Simulation summary

AgAuHg2Te2I2 (Pmc2_1, No. 26) by PET-OMAD-S (machine-learned potential) (remark: doubtful: the cell and its end members may not have kept one structure) => mixing energy relative to AgHgTeI and AuHgTeI in the Pmma structure -5.863 meV per atom